Computed values

* NTi₂ (P4₂/mnm, #136), K replacing Ti: PBEsol on r2SCAN geometries (remark: not checked against measurements) solution energy (against bulk K and bulk Ti) 6.84 eV
* Si₄₀O₇₀ model of amorphous SiOₓ with x = 1.75, one NH3 molecule, lowest-energy site in one cell, centered 2.4 Å from the nearest atom of the pristine glass, shortest contact N–Si 2.04 Å: r2SCAN on r2SCAN+rVV10 geometries (remark: not checked against measurements; the glass is a bond-switching model) solution energy (from the free gas, negative if bound) -0.49 eV
* an extra Ir atom in amorphous Ga2O3, charge +1, Fermi level at mid-gap, mean over cells' lowest sites: r2SCAN (remark: not checked against measurements; a learned potential made the glass) solution energy (against bulk Ir) 1.60 eV, solution energy (against a free Ir atom) -5.50 eV
* CHf (Fm-3m, #225), Ag interstitial: optB86b-vdW on r2SCAN geometries (remark: not checked against measurements; it pushes an atom of C off its site) solution energy (against bulk Ag) 8.29 eV
* Ru (P6₃/mmc, #194), substitutional Ca: PBEsol on r2SCAN geometries (remark: not checked against measurements) solution energy (against bulk Ca) 2.66 eV
* AlN₂Ti (I4₁/amd, #141), Nb replacing Al, ordered alloy: optB86b-vdW on r2SCAN geometries (remark: not checked against measurements) solution energy (against bulk Nb and bulk Al) -0.28 eV
* Pd₂Si (P-62m, #189), Mn replacing Si, lowest-energy inequivalent site: PBEsol on r2SCAN geometries (remark: not checked against measurements) solution energy (against bulk Mn and bulk Si) 2.09 eV
* NNb₂ (P-31m, #162), Cd replacing N, most favorable crystallographically distinct site, rich conditions limited only by the pure elements or spontaneous vacancies, no other intermetallics or compounds included: PBEsol on r2SCAN geometries (remark: not checked against measurements) solution energy (Nb-rich, Cd from bulk Cd) 6.49 eV, solution energy (N-rich, Cd from bulk Cd) 9.71 eV